Simulation summary

formula, space group, functional, ρ(300 K) [μΩ cm], experimental value
tetragonal BaMg2PbSn intermetallic, "P4/nmm, no. 129", PBEsol, 21, -
cubic Laves phase YRh2, -, PBEsol, 25, -
rock-salt LaSe, -, r2SCAN, 22, resistivity 54.1 μΩ cm
rhombohedral titanium carbide (Ti6C), "R-3m, no. 166", PBEsol, 61, -